Computed values

- hydroxylated α-cristobalite SiO2(101) (single silanols, 4.9 OH/nm²), band of the O-H stretch of weakly hydrogen-bonded OH bonded to Si (2 modes per cell) at the reacting site after the step O-H* + SiPh(OMe)3 → O-SiPh(OMe)2* + MeOH, A_cell = 1.6 nm²: r2SCAN+rVV10 (remark: such values missed their lab check in r2SCAN+rVV10; the product may have lower forms) harmonic band position averaged over modes with intensities as weights 3737 cm^-1, vibrational wavenumber in the harmonic approximation with hydrogen exchanged for deuterium 2722 cm^-1
- gaseous GaH2(SiMe3)⁺, doublet, cation of: dihydrido(trimethylsilyl)gallium: ωB97X-D3(BJ) q_Hirshfeld(Ga) 0.56 e, Hirshfeld charge on each terminal H atom bonded to the central Ga -0.05 e, Hirshfeld charge on the trimethylsilyl ligand 0.53 e, Ga Hirshfeld spin population 0.35, Hirshfeld spin density on each terminal H of the central Ga atom 0.06, Hirshfeld spin population on the trimethylsilyl ligand 0.52
- amorphous HfO2 with 6.7 OH per nm², reaction SiMe3Cl → SiMe3* + Cl* (SiMe3Cl = chlorotrimethylsilane), 1.19 nm² cell, gas at 10 Pa: transition-state theory on optB88-vdW//r2SCAN+rVV10 (remark: r2SCAN+rVV10 missed its lab check on sticking probabilities; a lower path may exist; one patch of a glass that a learned potential made; the product can fall back, so it assumes a further step that takes 1 s; with estimated vibrations) log₁₀ of the net reaction rate per surface site (s⁻¹) at 150 °C, side reactions ignored -3.0, log₁₀ of the net reaction rate per surface site (s⁻¹) at 250 °C, side reactions ignored -2.6, log₁₀ of the net reaction rate per surface site (s⁻¹) at 350 °C, side reactions ignored -2.5, log₁₀ of the net reaction rate per surface site (s⁻¹) at 450 °C, side reactions ignored -3.7
- a-GaZnO (Ga:Zn = 5:1), O atom (bonded to 3 Ga; 2.48 Å from the defect) at interstitial H (charge -1; as H on metal; nearest metals Ga at 1.7 Å, Ga at 2.0 Å, Ga at 2.5 Å, Zn at 2.9 Å and Ga at 3.1 Å): r2SCAN (remark: such values missed their lab check; a learned potential made the glass; usually not the lowest form at this charge) ¹⁷O quadrupole coupling constant (C_Q) 6.07 MHz, asymmetry parameter of the nuclear quadrupole interaction 0.52
- polar orthorhombic (Pca21) HfO2 with Al on 6.25% of the cation sites, Sc on 6.25% of the cation sites and compensating vacancies on 3.12% of the O sites, stress-free, one quasi-random Hf28Al2Sc2O62 cell, uniform polarization reversal with oxygen crossing the cation planes, through Pbcm: HSE06 on r2SCAN+rVV10 geometries calculated VBM–CBM gap (at the transition state) 4.9 eV
- Mo30Si45O25 in amorphous form, melt-and-quench structure, atoms held fixed: PBEsol + Kubo-Greenwood (remark: the same calculation in r2SCAN missed its lab check on glasses; the true value may be far higher, owing to localization; such Si-rich glasses come out far too low; its elements have begun to separate, so it may depend on the cell's size; a learned potential made the glass) residual resistivity ρ_0 437 μΩ·cm
- the gas-phase ion-pair formation e⁻ + MnOF2 → MnOF⁺ + F⁻ + e⁻: r2SCAN-D4//ωB97X-D3(BJ) (remark: not checked against measurements) thermochemical threshold E_th(0 K) 11.40 eV
- surface step SiF2I(ads) → SiF2(ads) + I(ads) on CsCl-structured RuSi(110) with mixed Ru/Si termination: RPBE//rev-vdW-DF2 activation energy (E_a) relative to the adsorbed reactant state 0.28 eV
- an O vacancy in amorphous In-Ga-Zn oxide (In:Ga:Zn = 2:1:1), 171-atom sample no. 4: r2SCAN (remark: a learned potential made the glass; not checked against measurements) mean ΔE over all O sites (local relaxation only, reference: most stable form found), charge +2 1.29 eV, standard deviation of the energy over all O sites at charge +2, each only locally relaxed 0.61 eV
- SiI2CH2CHCH2(ads) → SiICH2CHCH2(ads) + I(ads) on Ni-terminated δ-Ni2Si(100) (axes b < a < c): harmonic transition-state theory on rev-vdW-DF2 (remark: this method missed its lab check on barriers) log10 k_f(200 °C) in s⁻¹ 12.1, log10 k_f(300 °C) in s⁻¹ 12.1, log10 k_f(400 °C) in s⁻¹ 12.2, log10 of the backward rate constant in site⁻¹ s⁻¹ at 300 °C and unit coverages 9.4
- amorphous indium gallium zinc oxide with an atomic ratio of In:Ga:Zn = 1:3:2, Ga atom (bonded to 4 O; 3.18 Å from the defect) at interstitial H (charge +1; as a hydroxyl; nearest metals Zn at 2.5 Å, In at 2.7 Å, Zn at 2.8 Å, Ga at 3.0 Å and Zn at 3.0 Å): r2SCAN (remark: such values missed their lab check; a learned potential made the glass) nuclear quadrupole coupling constant C_Q of ⁷¹Ga -19.1 MHz, asymmetry parameter of the nuclear quadrupole interaction 0.87
- Ag in Fm-3m, Se on Ag's site at the coherent twin boundary on (111), relative to its site in the bulk: RPBE on rescaled r2SCAN geometries (VASP) (remark: not checked against measurements) site energy at 0.0 Å from the fault center (hexagonal stacking) -0.016 eV, site energy at 2.4 Å from the fault center (cubic stacking) -0.015 eV
- Al(C2H5)3* on Al/Ni-terminated NiAl(110) precovered with 3.2 C2H5/nm², lateral cell area: 0.94 nm²: optB88-vdW//rev-vdW-DF2 (remark: the same calculation in rev-vdW-DF2 missed its lab check on clean surfaces) adsorbate binding energy (negative = attractive) -1.03 eV, weakening of adsorption relative to the clean surface (positive if weaker) 0.22 eV
- Si(111), with one H on each top Si atom, band of the Si-H stretch of SiH bonded to three Si (5 modes per cell) at the reacting site before the step Si-H* + Hf(NEtMe)4 → Si-Hf(NEtMe)3* + HNEtMe, 1.2 nm² cell: r2SCAN+rVV10 lowest harmonic frequency in the band 2142 cm^-1, position of the band's highest-lying mode in the harmonic approximation 2149 cm^-1
- gas-phase dissociative ionization e⁻ + ZnMe → Zn⁺ + CH3 + 2 e⁻: ωB97M-V//ωB97X-D3(BJ) (remark: not checked against measurements) thermochemical threshold E_th(0 K) 10.08 eV
- decomposition of adsorbed CH3C(CH3)N to adsorbed CH3CN and adsorbed CH3 on N/Ti-terminated TiN(100): r2SCAN+rVV10//rev-vdW-DF2 (remark: not checked against measurements) ΔE_r (each adsorbed species calculated separately) 0.77 eV
- gas-phase dissociative ionization e⁻ + In(vinyl)3 → In(vinyl)2⁺ + C2H3 + 2 e⁻: PBE0-D3(BJ)//ωB97X-D3(BJ) (remark: not checked against measurements) thermochemical threshold E_th(0 K) 8.88 eV
- dissociation of MoOCl4* into MoCl4* and O* on Si-terminated hexagonal MoSi2(10-11): harmonic transition-state theory on RPBE//rev-vdW-DF2 (remark: it probably has a faster way to split; only an estimate, as no saddle converged; further bonds break past the saddle) log10 k_f(200 °C) in s⁻¹ 7.2, log10 k_f(300 °C) in s⁻¹ 8.2, log10 k_f(400 °C) in s⁻¹ 9.0, log10 of the reactive sticking coefficient at 300 °C 0.0
- initially unpassivated RuAl(110) with iodine adsorbed to an areal density of 8.0 atoms/nm², removal of one surface atom as RuI4(g), A = 1.00 nm² per surface cell: rev-vdW-DF2//r2SCAN+rVV10 (remark: not checked against measurements; an upper bound; r2SCAN+rVV10's magnetism here may be an artefact) minimum removal energy over the sites sampled, any ligands coming from the surface 5.58 eV
- beta-Si3N4, point defect P_Si, spin state with total moment 0 μB for defect charge +1 and 1 μB for defect charge 0: HSE06 (remark: one charge is never the lowest (negative U)) donor level (+1/0) above E_v 4.73 eV, donor ionization energy (+1/0) 1.04 eV
- Sn5 cluster on Mo(110), most stable isomer not lying flat on the surface: r2SCAN+rVV10 shortest Sn-Sn distance in the cluster 2.93 angstrom, distance to the nearest surface Mo atom 2.67 angstrom, cluster net charge from Bader analysis -0.35 e, net spin magnetization of the cluster by Hirshfeld partitioning 0.0 μ_B, E_adh (vs. isolated cluster at its as-adsorbed geometry, positive if bound) 11.23 eV
- gas-phase reaction Si(CH3)3(N(CH3)2) + cyclo[OSiH2OSiH2OSiH2] → Si(CH3)3(OSiH2OSiH2OSiH2N(CH3)2), second reactant: a molecular model of a siloxane ring of three Si; surface modeled: silica: PW6B95-D3(BJ)//ωB97X-D3(BJ) (remark: not checked against measurements) ΔH_r(T = 298 K) -57.7 kJ mol⁻¹
- an O vacancy near the interface of amorphous HfO2 on amorphous InGa3Zn2O8, 0.7 Å into the amorphous InGa3Zn2O8 from interface 1: HSE06 (remark: one site in one model; a metastable level; the glass itself may hold the carrier; includes a wider rearrangement of the stack; this method missed its lab check) +1/0 CTL referenced to the VBM of amorphous InGa3Zn2O8 2.33 eV
- gas-phase ion-pair formation e⁻ + AlMe2(NiPr2) → AlMe(NiPr2)⁺ + CH3⁻ + e⁻: r2SCAN-D4//ωB97X-D3(BJ) (remark: not checked against measurements) thermochemical threshold E_th(0 K) 8.96 eV